{"compound": "Al3CoCu2Sc3", "space_group": "P-62m, #189", "method": "PBEsol", "theoretical E_gap [eV]": 0.0}